Simulation summary

compound & symmetry & case & functional & result \\
\hline
LaSc2Ga2 & I4/mmm & neutral Sc vacancy, 25-atom cell & HSE06 & D(E) averaged from about 0.4 eV below to about 0.4 eV above E$_F$ 0.704 states/eV per atom \\
HfTi$_4$MoN$_6$ & C2/m & neutral point defect $\mathrm{Hf_{Ti}}$ (site 2 of 2), 36-atom cell & r2SCAN+D3(BJ) & D(E) averaged from about 0.4 eV below to about 0.4 eV above E$_F$ 0.369 states/eV per atom \\
vanadium(II) sulfide & P$\bar{6}$m2 & neutral point defect $\mathrm{Va_{V}}$, 36-atom cell & HSEsol & D(E) averaged from about 0.4 eV below to about 0.4 eV above E$_F$ 0.501 states/eV per atom \\
Hf$_4$Ta$_4$TeSe$_3$ & I4mm & - & r2SCAN+SOC & D(E) averaged from about 0.4 eV below to about 0.4 eV above E$_F$ 0.552 states/eV per atom \\
SrRh$_2$Sn$_2$ & Cmme & point defect $\mathrm{Bi_{Sn}}$ (5-fold site), 1 in 12 & optB88-vdW & D(E) averaged from about 0.4 eV below to about 0.4 eV above E$_F$ 0.630 states/eV per atom \\
Pt$_2$Pd$_3$ & I4/mmm & - & OFR2 & D(E) averaged from about 0.4 eV below to about 0.4 eV above E$_F$ 1.657 states/eV per atom \\
MoPt$_2$Si$_3$ & Pmc2$_1$ & point defect $\mathrm{Mn_{Pt}}$ (5-fold site), 25% Mn & TASK & D(E) averaged from about 0.4 eV below to about 0.4 eV above E$_F$ 0.234 states/eV per atom; spin polarization near E$_F$ -22.81 %; net magnetic moment of the simulation cell (spin only) 3.107 Bohr magnetons; maximum atom-resolved spin moment 3.413 Bohr magnetons \\
CrP & P-6m2 & S substituting for P, 5.56% S & LAK & D(E) averaged from about 0.4 eV below to about 0.4 eV above E$_F$ 0.487 states/eV per atom \\
Ta$_3$Mo$_4$Cr & P4/mmm & - & PBEsol & D(E) averaged from about 0.4 eV below to about 0.4 eV above E$_F$ 0.588 states/eV per atom \\
V3Mo4 & R-3 & neutral Mo-on-V antisite, 28-atom cell & SG4 & D(E) averaged from about 0.4 eV below to about 0.4 eV above E$_F$ 0.691 states/eV per atom \\
TaMo$_2$CN$_2$ & P$\bar{6}$m2 & - & r2SCAN & D(E) averaged from about 0.4 eV below to about 0.4 eV above E$_F$ 0.302 states/eV per atom \\
MgTiNi & P4/nmm & - & PBEsol & D(E) averaged from about 0.4 eV below to about 0.4 eV above E$_F$ 0.786 states/eV per atom \\
Ta$_{10}$Ge$_7$ & P$\bar{3}$1m & point defect $\mathrm{In_{Ge}}$ (6-fold site), 1 in 14 & PBEsol & D(E) averaged from about 0.4 eV below to about 0.4 eV above E$_F$ 0.493 states/eV per atom \\
Zr4AgAu3Zn8 & Imm2 & - & r2SCAN+rVV10+SOC & D(E) averaged from about 0.4 eV below to about 0.4 eV above E$_F$ 0.445 states/eV per atom \\
Hf$_3$TiBi$_2$P$_2$ & P3m1 & point defect $\mathrm{O_{P}}$ (next to 3 Hf and 3 Ti), 25% O & r2SCAN+SOC & D(E) averaged from about 0.4 eV below to about 0.4 eV above E$_F$ 0.440 states/eV per atom \\
Sn$_2$Si$_6$C$_7$Ge & R3m & neutral point defect $\mathrm{Va_{Sn}}$ (site 1 of 2), 48-atom cell & r2SCAN+SOC & D(E) averaged from about 0.4 eV below to about 0.4 eV above E$_F$ 0.140 states/eV per atom \\
Ca$_2$PtAu & Amm2 & point defect $\mathrm{La_{Ca}}$ (next to 4 Au and 3 Pt), 1 in 12 & HSE12 & D(E) averaged from about 0.4 eV below to about 0.4 eV above E$_F$ 0.310 states/eV per atom \\
Ti$_{16}$Nb$_4$C$_{15}$N & Cm & - & PBEsol & D(E) averaged from about 0.4 eV below to about 0.4 eV above E$_F$ 0.378 states/eV per atom \\
Fe3Ni13 & P-6m2 & Co substituting for Ni (next to 12 Ni), 1 in 39 & PBEsol & D(E) averaged from about 0.4 eV below to about 0.4 eV above E$_F$ 1.025 states/eV per atom; spin polarization near E$_F$ -58.88 %; net magnetic moment of the simulation cell (spin only) 50.47 Bohr magnetons; maximum atom-resolved spin moment 2.835 Bohr magnetons \\
LaNiGe & P6$_3$/mmc & - & HSE06 & D(E) averaged from about 0.4 eV below to about 0.4 eV above E$_F$ 0.639 states/eV per atom \\
TaAu$_4$ & I4/mmm & point defect $\mathrm{Ti_{Ta}}$, 1 in 5 & r2SCAN & D(E) averaged from about 0.4 eV below to about 0.4 eV above E$_F$ 0.456 states/eV per atom \\
Ti$_4$NbAl$_{11}$ & P4mm & - & r2SCAN+D3(BJ)-ATM & D(E) averaged from about 0.4 eV below to about 0.4 eV above E$_F$ 0.396 states/eV per atom \\
FeNi5 & Amm2 & Au substituting for Fe, 1 in 6 & N12 & D(E) averaged from about 0.4 eV below to about 0.4 eV above E$_F$ 1.329 states/eV per atom; spin polarization near E$_F$ -58.19 %; net magnetic moment of the simulation cell (spin only) 29.72 Bohr magnetons; maximum atom-resolved spin moment 2.626 Bohr magnetons \\
Au$_2$InSn$_3$ & P$\bar{6}$m2 & point defect $\mathrm{Zn_{Au}}$ (next to 1 Au, 1 In and 6 Sn), 1 in 12 & PBEsol & D(E) averaged from about 0.4 eV below to about 0.4 eV above E$_F$ 0.433 states/eV per atom \\